Computed values

formula  system  functional  remark  result
Ti at the Σ5 (001) twist grain boundary in bcc Mo  substituting for Mo, 2.01 solute atoms per nm²  r2SCAN + Landauer transport  this method missed its lab check on pure metals' clean boundaries; the solute hardly binds there; the solute's site lies off the boundary plane; may not be converged  ΔγGB (specific resistance change from the clean GB) 0.070 fΩ m²; resistance-area product 1.19 fΩ m²; mean electron reflectance 59.5 %; Landauer–Büttiker conductance per unit area 0.5000 ×10¹⁵ S/m²
Al substituting for Ru at the asymmetric 35.4° grain boundary (1 -4 1)/(-11 -4 5) (Σ27) in CsCl-type RuAl  lowest arrangement found, 3.53 antisite atoms per nm²  PBEsol + Landauer transport  the same calculation in r2SCAN missed its lab check on pure metals' clean boundaries; includes any change in the boundary's own structure  ΔγGB (specific resistance change from the clean GB) 0.118 fΩ m²
hcp Ru (11-24)[1-100] symmetrical tilt grain boundary containing O  interstitial occupancy, solute areal density of 1.55×10¹⁴ cm⁻²  LAK + Landauer transport  the same calculation in r2SCAN missed its lab check on pure metals' clean boundaries; may not be converged  ΔγGB (specific resistance change from the clean GB) -0.078 fΩ m²; resistance-area product 0.671 fΩ m²; mean electron reflectance 54.3 %; Landauer–Büttiker conductance per unit area 0.8092 ×10¹⁵ S/m²
C-decorated Σ5(001) twist GB in fcc-Cu  interstitial occupancy, solute areal density of 3.13×10¹⁴ cm⁻²  LAK + Landauer transport  the same calculation in r2SCAN missed its lab check on pure metals' clean boundaries; the solute changed the boundary's structure; may not be converged  ΔγGB (specific resistance change from the clean GB) 0.348 fΩ m²; resistance-area product 0.504 fΩ m²; mean electron reflectance 35.8 %; Landauer–Büttiker conductance per unit area 0.7090 ×10¹⁵ S/m²